First-principles data

crystal & space group & case & theory & remark & mean Fermi velocity [10⁵ m/s] \\
\hline
tetragonal NiLiMg$_{2}$ & P4/mmm, tetragonal & - & HSE06 & doubtful & 6.525 \\
orthorhombic PdY & Cmcm, orthorhombic & - & HSE06 & doubtful & 5.571 \\
orthorhombic Cu$_{3}$Li & Pmm2, orthorhombic & - & HISS & doubtful & 10.66 \\
cubic PtSb$_{2}$ & Fm$\bar{3}$m, cubic & - & PBEsol & doubtful & 6.660 \\
trigonal SnInSb & P3m1, trigonal & lattice parameters set to AuSnSb values & PBEsol & doubtful & 9.607 \\
PtGe2 & Fm-3m & on the lattice of PtSn2 & LDA & doubtful & 6.938 \\
rhombohedral HfAs & R3m, rhombohedral & - & LAK & doubtful & 3.570 \\
tetragonal LiIr$_{2}$Zr & P4/mmm, tetragonal & lattice parameters set to ZrIr$_{2}$Zn values & LDA & doubtful & 4.650 \\
orthorhombic InNb$_{3}$ & Cmmm, orthorhombic & - & r2SCAN & doubtful & 4.383 \\
monoclinic ZrTi$_{2}$C & C2/m, monoclinic & - & optB88-vdW & doubtful & 2.242 \\
cubic Ga$_{2}$PtRu & Fm$\bar{3}$m, cubic & - & PBEsol & doubtful & 4.402 \\
cubic Au$_{3}$Ir & Pm$\bar{3}$m, cubic & lattice parameters set to IrPd$_{3}$ values & MS2 & - & 4.499 \\